DFT-PBEsol gives Sc2YN3 (P-3m1) a mean atomic volume of 12 Å^3/atom.
PBEsol+D3(BJ) predicts that AgSnGaF6 (P3, trigonal) (-1.5% biaxial strain in the (0001) plane) (remark: doubtful: this method may have relaxed the cell to another structure than the given one) has a mean atomic volume of 12 Å^3/atom.
DFT (LDA) gives In2PSb (C2/m) a mean atomic volume of 23 Å^3/atom.
DFT-r2SCAN predicts that CaV2O6 (C2/m, monoclinic) has a mean atomic volume of 14 Å^3/atom.